HSE06 gives a Si dangling bond (backed by two N and one O) with P in place of the Si near the interface of SiO2 on Si3N4 (0.7 Å into the amorphous Si3N4 from interface 2) (remark: one site in one model; the glass itself may hold the carrier; this method missed its lab check) a transition level above valence band of amorphous Si3N4 (+1/0) of 0.42 eV and a transition level above valence band of amorphous Si3N4 (-1/-2) of 3.71 eV.